{"compound": "TaNbRu2", "space_group": "P4/mmm", "method": "DFT (PBEsol)", "remark": "doubtful", "average band velocity magnitude at EF [10⁵ m/s]": 3.848}
{"compound": "ZrMoN2", "space_group": "P-3m1", "method": "DFT (PBE)", "average band velocity magnitude at EF [10⁵ m/s]": 3.339}
{"compound": "lithium peroxide (LiO)", "space_group": "P42/mmc, No. 131", "method": "DFT (PBE)", "remark": "doubtful", "average band velocity magnitude at EF [10⁵ m/s]": 2.843}
{"compound": "PbTh", "space_group": "R-3m, No. 166", "method": "DFT (r2SCAN)", "average band velocity magnitude at EF [10⁵ m/s]": 5.143, "energy relative to the I41/amd phase [meV atom⁻¹]": 83.83}